Simulation summary

[HSE06] cristobalite-like GeSe2 (space group I-42d), interstitial As (remark: this charge state isn't settled): nearest-neighbour As–Se distance, charge state +3 = 2.63 Å, nearest-neighbour As–Se distance, charge state +2 = 2.61 Å, nearest-neighbour As–Se distance, charge state +1 = 2.38 Å
[r2SCAN+rVV10 with HSE06 band edges] 1T-hafnium(IV) sulfide, Pd_i defect, growth conditions chosen to minimise the dopant's formation energy, Pd chemical potential -0.06 eV referenced to the element (remark: a lower state may be missing; not checked against measurements): formation energy (charge +2, Fermi level at VBM) = -1.15 eV, formation energy (charge +1, Fermi level at VBM) = -0.48 eV, formation energy (charge 0, Fermi level at VBM) = 0.26 eV, defect formation enthalpy with the Fermi energy at midgap = 0.26 eV
[r²SCAN] zirconium(III) nitride (space group #225), Nb_i diffusion: Bader charge on Nb at the saddle point = 0.98 e, μ(Nb) at the transition state = 0 μB, saddle-point relaxation volume = 26.6 Å^3, d_min(Nb-N) at the TS = 1.90 Å, d_min(Nb-Zr) at the TS = 2.40 Å
[r2SCAN molecular dynamics] initially bare Si(100), with buckled dimers (p(2×2)), after adding 13.5 F per nm², one impact of a neutral 50 eV Ar atom, incident along the normal, aimed at a point 0.1 Å from the middle of the widest gap between the top atoms, on a line that passes 1.44 Å from F 0.5 Å below the top and 0.89 Å from Si 3.5 Å below the top, slab at 0 K, depths below the host's highest atom, negative above it (remark: one trajectory, not a mean): kinetic energy of the target slab 26.8 fs into the simulation = 4.01 eV, kinetic energy of the target slab 31.4 fs into the simulation = 4.69 eV, kinetic energy of the target slab 39 fs into the simulation = 14.34 eV, kinetic energy of the target slab 95.3 fs into the simulation = 8.57 eV, kinetic energy of the target slab 221.3 fs into the simulation = 5.02 eV, kinetic energy of the target slab 347.3 fs into the simulation = 3.52 eV
[r²SCAN] substitutional Si on a Ni site at the metastable NiAl(110)/N-terminated wurtzite AlN(000-1) coincidence interface, solute on an Ni site, 1.7 Å from the interface, 0.93 nm²/solute, 8:11 matched surface cells, rotated 12.4°, AlN strained by 3.7%/-2.7% (remark: not checked against measurements; an idealized interface, with no sites tried inside the AlN; the clean interface may be only metastable; the solute relaxes over 1 Å off that site): segregation energy relative to a substitutional site in bulk NiAl (negative = favorable segregation) = -1.50 eV
[r²SCAN] HfZrO4 (space group Pc), La on Zr's site next to a vacancy of O, on the O site with 1 Hf + 2 Zr neighbours at a mean 2.11 Å, net spin 0 μB at charge -1 and 1 μB at charge -2 (remark: one charge is never the lowest (negative U)): ΔQ (-1/-2) = 2.12 amu^½ Å, largest shift in atomic position between the relaxed -1 and -2 charge states = 0.12 Å
[r2SCAN on PBEsol geometries] elemental tantalum (space group #229), Ta-site Bi at an edge dislocation with b ∥ ⟨100⟩, Burgers vector b = ⟨100⟩, ξ = ⟨011⟩, glide on (011), linear defect density of 1 per 9.3 Å (remark: this method missed its lab check): binding energy to the dislocation (positive = attractive) = 0.69 eV
[HSE06-D3(BJ)//r2SCAN+rVV10] GaN(0001), with three F for every four top Ga atoms, ligand transfer F* + Hacac → acac* + HF, which hands acac to a top Ga atom (originally bonded to 3 N and 3 F), 1.40 nm² cell (remark: not checked against measurements; other bonds change too; the polar slab has an unscreened field): ΔE_rxn (separated reactants → separated products) = -1.77 eV, energy of the adsorbed products relative to the separated reactants, before desorption = -3.00 eV, reaction energy of the product desorption step = 1.22 eV
[r2SCAN molecular dynamics] TiN(100) slab, bare before N was replaced by 2 O at 5.6 per nm², recoil ejection of TiO from the surface, kick along the outward normal to the group TiO as a whole with ligands that it shared with its neighbours, which has 1 Ti-N, 3 Ti-O and 1 O-Ti bonds to the surface and whose Ti is outermost, 0.71 nm² cell at 0 K, one trajectory after a recoil of 13.4 eV: ΔPE at 8.54 fs = 2.01 eV, ΔPE at 18.08 fs = 3.85 eV, ΔPE at 28.88 fs = 5.47 eV, ΔPE at 39.78 fs = 6.86 eV, ΔPE at 53.32 fs = 7.12 eV, ΔPE at 69.94 fs = 7.89 eV
[r2SCAN+rVV10//rev-vdW-DF2] the reaction SiH2Cl2* → SiH2Cl* + Cl* on Co/Si-terminated CoSi(100) precovered with 3.2 Me-amd per nm², 1.56 nm² cell, Me-amd: N,N'-dimethylacetamidinate (remark: the same calculation in rev-vdW-DF2 missed its lab check on clean surfaces' barriers; it may split as it lands; the layer has a lower arrangement that the search missed; the slab's lower magnetic state isn't used): reaction barrier measured from the adsorbed reactant = 0.21 eV
[PBEsol on r2SCAN geometries] W_i in amorphous Zr2Al2O7, cell average, taking the minimum-energy configuration from each cell (remark: not checked against measurements; a learned potential made the glass; an electronic state is unsure): (0/+) charge transition level above the VBM = 2.78 eV
[rev-vdW-DF2] loss of one H atom from adsorbed CHCCCHCHO to the Ir(100) surface, leaving CHCCCHCO* and H*: r(C···H) of the scissile bond in the transition structure = 1.34 Å, magnitude of the TS imaginary frequency with the slab atoms held fixed = 152 cm⁻¹, net Bader charge of the adsorbate at the transition state = -0.56 e, ΔE_ZPE‡ for the forward reaction = -0.12 eV
[r²SCAN] amorphous In-Ga-Zn oxide (In:Ga:Zn = 2:3:1), O atom (bonded to 2 In and 1 Ga; 2.97 Å from the defect) at an O vacancy holding one H (charge -1; as H on metal; the missing O was bonded to 2 In and 2 Ga; nearest metals Ga at 1.8 Å, In at 2.4 Å, Ga at 2.5 Å, In at 3.1 Å and In at 3.3 Å) (remark: such values missed their lab check; a learned potential made the glass; it may ionize in a larger cell; metals trap two of the electrons, and in HSE06 such forms are almost never as stable as charge +1): ¹⁷O NMR quadrupolar coupling parameter C_Q = 4.02 MHz, electric field gradient asymmetry parameter = 0.76
[harmonic transition-state theory on RPBE//rev-vdW-DF2] splitting of surface-bound MoF3 into surface-bound MoF2 and one fluorine adatom on the molybdenum/silicon-terminated (110) face of tetragonal MoSi2: log10 of the forward rate coefficient in s⁻¹ at 200 °C = 4.7, log10 of the forward rate coefficient in s⁻¹ at 300 °C = 6.1, log10 of the forward rate coefficient in s⁻¹ at 400 °C = 7.0, log10 of the backward rate constant in site⁻¹ s⁻¹ at 300 °C and unit coverages = 7.7
[r2SCAN with semicore states] non-crystalline In-Zn oxide of metal composition In:Zn = 1:2, In atom (bonded to 5 O at 2.09 to 2.13 Å), quenched structure 3, no defects (remark: such values missed their lab check, which had only other elements; a learned potential made the glass): ¹¹⁵In quadrupolar coupling constant C_Q = 291 MHz
[PBE0-D3(BJ)/SMD//B3LYP-D4] acid-promoted Si-C bond cleavage of Si(OH)3-CH2F by H3O⁺ in aqueous solution, a cluster model for as-deposited and plasma-treated low-k dielectrics, 3 additional explicit water molecules, 1 M etchant, associative mechanism (remark: this method missed its lab check; the change with temperature is unreliable; probably too high, as the hydronium must stay beside the bond): log10 of the pseudo-first-order Eyring rate constant per bond in s⁻¹ at 80 °C and 1 mol/L etchant = -16.7, log10 of the pseudo-first-order Eyring rate constant per bond in s⁻¹ at 160 °C and 1 mol/L etchant = -13.0
[r2SCAN on r2SCAN+rVV10 geometries] α-cristobalite SiO2(101) with 2.4 OSiMe3 and 2.4 OH per nm², F atom (bonded to Ti; one of 4 alike) of intact adsorbed TiF4, coverage 0.61 per nm² (remark: one of several forms of this termination): Bader effective charge of fluorine in the ground state = -0.63 e, QTAIM charge of F in the presence of the core hole, including the hole's charge = 0.04 e, increase in the adsorbate's Bader electron population with the core hole (an overestimate of the charge transfer) = 0.13, spread of the F 1s initial-state shifts across like atoms (highest minus lowest) = 0.18 eV
[HSE06 ΔSCF on r2SCAN+rVV10 geometries] bare hexagonal La2O3(0001) surface, O atom (bonded to C; O-C 1.15 Å) of intact adsorbed Mo(CO)6, θ = 0.83 nm⁻² (remark: not checked against measurements; a bond of the surface opens; a little less sure, as it converged slowly): core-level O 1s binding-energy shift relative to O bonded to C in gaseous hexacarbonylmolybdenum = -2.36 eV
[HSE06 on r2SCAN+rVV10 geometries] polar orthorhombic (Pca21) Hf0.5Zr0.5O2 with Sr on 3.12% of the cation sites and compensating vacancies on 1.56% of the O sites, (001) film at +1% biaxial strain, one quasi-random Zr16Hf15SrO63 cell, uniform polarization reversal with oxygen crossing the cation planes, through Pbcm (remark: not checked against measurements): switching barrier E_b = 181.1 meV per formula unit
[DD-r2SCAN] bixbyite diindium trioxide (space group #206), Os_In defect, indium site having 6 oxygen neighbours, mean distance 2.18 Å, excess of spin-up over spin-down worth 2 μB at charge +3 and 3 μB at charge +2, charge +3 relaxed to a metastable form (remark: the host also self-traps holes; such values missed their lab check): vertical photoionisation energy for hole release from charge state +3 = 1.50 eV
[rev-vdW-DF2] Ru(CH3)Cl(CO)3 on Al/Ru-terminated RuAl(110): largest Ru-C bond length inside the adsorbate = 2.52 Å, largest C-O bond length inside the adsorbate = 1.24 Å, intra-adsorbate Ru–O bond length = 2.28 Å, intra-adsorbate Ru–Cl bond length = 2.61 Å
[G0W0@ωB97X-D3(BJ)//ωB97X-D3(BJ)] gaseous MoCp2(OH), name: bis(cyclopentadienyl)(hydroxo)molybdenum (remark: not checked against measurements): IE of occupied level 7, numbered from the top with degenerate levels merged = 9.6 eV, IE of occupied level 8, numbered from the top with degenerate levels merged = 9.8 eV, IE of occupied level 9, numbered from the top with degenerate levels merged = 10.5 eV, IE of occupied level 10, numbered from the top with degenerate levels merged = 10.8 eV, IE of occupied level 11, numbered from the top with degenerate levels merged = 12.4 eV, IE of occupied level 12, numbered from the top with degenerate levels merged = 13.1 eV
[DD-RSH-CAM] Bi3SbTe6 (space group #166), As_i defect, ordered phase of the alloy: nearest-neighbour As–Te distance, charge state +3 = 2.86 Å, nearest-neighbour As–Te distance, charge state +1 = 2.62 Å, nearest-neighbour As–Te distance, charge state -1 = 2.54 Å
[r2SCAN+rVV10] clean GaAs(111)A-(2×2) surface, reaction CCl4(g) → CCl3* + Cl* (dissociative adsorption; CCl3 goes to the As atom and Cl to the Ga atom) at two bonded surface atoms (bare Ga and bare As), 1.66 nm² simulation cell (remark: this method missed its lab check on barriers): activation energy with respect to the adsorbed reactant = 0.37 eV, E_TS − E(separated reactants) = -0.05 eV, activation energy of the reverse reaction = 0.76 eV, maximum uphill energy along the reaction pathway, from any state to any later one = 0.37 eV